Formula  Case  Functional  Remark  Result
a-InGaZnO (In:Ga:Zn = 3:1:1)  O atom (bonded to 2 In and 1 Zn; 2.55 Å from the defect) at interstitial H (charge -1; as H on metal; nearest metals Zn at 1.7 Å, In at 1.9 Å, Zn at 2.3 Å, In at 2.7 Å and In at 3.3 Å)  LAK on r2SCAN geometries  such values missed their lab check; a learned potential made the glass; usually not the lowest form at this charge; includes a lasting rearrangement of the glass  C_Q (e²qQ/h) of ¹⁷O -2.83 MHz
Cr on Mo's site beside O on S's site in free-standing monolayer 2H-MoS2  -  hybrid DFT (HSE06)  such values missed their lab check  (0/1+) level relative to the valence band maximum -0.08 eV; (0/1+) level's depth below the conduction band minimum 2.30 eV; ε(+1/0) vs. vacuum -6.45 eV; (1-/0) level relative to the valence band maximum 1.62 eV; (1-/0) level's depth below the conduction band minimum 0.60 eV; ε(0/-1) vs. vacuum -4.75 eV
α-alumina  In_Al defect, charge -1, spin 1/2, about C3 symmetry, nucleus: O with 4 Al at 1.85 to 1.99 Å, 3.15 Å from the atom with the most spin, mean of 3 alike  hybrid DFT (HSE06)  this charge is never the stable one  smallest-magnitude principal value of the ¹⁷O hyperfine tensor -7.82 MHz; ¹⁷O A-tensor eigenvalue of intermediate magnitude -7.83 MHz; ¹⁷O A-tensor eigenvalue of largest magnitude -9.39 MHz; core-polarisation term of the isotropic ¹⁷O HFCC 0.02 MHz
loss of one I atom from adsorbed SiF2I2 to the Ni/Si-terminated NiSi(111) surface, leaving SiF2I* and I*  -  optB88-vdW//rev-vdW-DF2  the same calculation in rev-vdW-DF2 missed its lab check  ETS − EIS, with the adsorbed reactant as initial state 0.20 eV; transition-state energy referenced to the vapour-phase reactant -0.46 eV